First-principles data

Within r2SCAN-D4//ωB97X-D3(BJ), the gas-phase dissociative ionization e⁻ + S(OH)(OtBu) → S(OtBu) + OH⁺ + 2 e⁻ (remark: not checked against measurements) is found to have a thermochemical threshold energy at 0 K of 15.97 eV.